r²SCAN run on TaNb2Re3 in P-3m1 finished: shear modulus = 147 GPa, Young's modulus = 376 GPa
r²SCAN run on Ta2TeO8 in P21/c finished: volume = 11.8 Å³ per atom
HSE06 run on ScAl2BO6 in Pnma finished: calculated least direct gap = 6.76 eV
HSE06 run on Mg10In2O13 in P-1 finished: calculated band gap = 4.99 eV